Bi3 Lu1 O6 in R-3, O interstitial, at the defect's most favorable μ limit
functional: r²SCAN with HSE06 band edges
remark: further charges may be stable
formation energy with Fermi level in mid gap: -0.04 eV

YBiO3 in Pnma, neutral O vacancy, site 4c at 0.45 0.25 0.65, O-rich
functional: DFT-r2SCAN
formation energy: 4.48 eV

Al1 Ce3 S7 Ti1 in P63, (10-11) slab, terminated by half a layer of S over S, from the bulk band edges
functional: DFT-r2SCAN
ionization energy: 4.43 eV

HfZrO4 in Pc, Al on Zr's site next to Mg on Hf's site, an ordered alloy
functional: DFT-r2SCAN
remark: the host may rearrange around Al_Zr–Mg_Hf(-1); Al_Zr–Mg_Hf can rearrange into a lower defect
metastable transition level above valence band (-1/-2): 0.63 eV

As2 H4 N1 O7 Sc1 in P21/c, Si at the As position, Wyckoff 4e, x = 0.13, y = 0.59, z = 0.83, equilibrated with the competing phases the compound would decompose into
functional: r²SCAN with HSE06 band edges
remark: The perfect crystal gains by a distortion that a defect or a carrier set off in another calculation, so it is probably unstable at 0 K, and these numbers are for the undistorted form
formation energy with Fermi level at valence band top (charge +1): 2.05 eV
formation energy with Fermi level at valence band top (charge 0): 2.30 eV
formation energy with Fermi level at valence band top (charge -1): 3.87 eV

Al2 La4 O9 in P21/c, vacant Al site, Wyckoff 4e, fractional coordinates (0.15, 0.19, 0.62), defect formation energy minimized over allowed chemical potentials
functional: r²SCAN with HSE06 band edges
formation energy with Fermi level in mid gap: 2.08 eV

A15 Ti3Ir, (100) slab, terminated by half a layer of Ti2Ir over Ti
functional: DFT-r2SCAN
moment within spheres of topmost atoms (Ti): 0.07 μB

Cu1 Nd1 S2 in P21/c, N at the S position, crystallographic site 4e, x/a = 0.09, y/b = 0.73, z/c = 0.5
functional: DFT-HSE06
remark: further charges may be stable; 4f levels left out
transition level above valence band (+1/-1): 0.10 eV
transition level below conduction band (+1/-1): 1.97 eV

HgIn4P4S in R3m, Sn on In's site, site 3a at 0 0 0.4
functional: DD-RSH-CAM
transition level above valence band (+1/0): 1.24 eV
transition level below conduction band (+1/0): 0.00 eV

ordered In0.25Ga0.75N in Cm, vacant In site
functional: DFT-HSE06
remark: further charges may be stable
transition level above valence band (0/-1): 1.32 eV
transition level below conduction band (0/-1): 0.86 eV
transition level above valence band (-1/-2): 1.73 eV
transition level below conduction band (-1/-2): 0.45 eV

Cu1 Ge1 P1 Se1 in R3m, (10-11) slab, terminated by half a layer of Ge over P
functional: DFT-r2SCAN
work function: 5.32 eV

ScAlCO in P63mc, (11-20) surface, ending in ScAlCO over ScAlCO
functional: DFT-r2SCAN
surface energy: 2.17 J/m²